{"formula": "ZnGa4Sb4Te", "sg": "P1", "xc": "HSE06 hybrid DFT", "calculated band gap [eV]": 1.03}